formula & system & functional & remark & log10 of the uptake rate ratio of Cu(111) to SiO$_{2}$ at 150 °C & log10 of the uptake rate ratio of Cu(111) to SiO$_{2}$ at 250 °C \\
\hline
bare Cu(111) versus amorphous SiO2 with 4.1 OH per nm² & initial uptake of HfCl4 after the inhibitor 1,2,4-triazole (100 Pa; a layer with a one-molecule gap in each cell wherever it stays), precursor at 10 Pa & transition-state theory on r2SCAN+rVV10 (no better than guessing on published processes) & this method missed its lab check on sticking probabilities; first steps on ideal surfaces, not a film's selectivity; one patch of a glass that a learned potential made; the slab has a lower form; this approach missed its lab check on selectivity; uptake on Cu(111) may be too high & 0.0 & 0.0 \\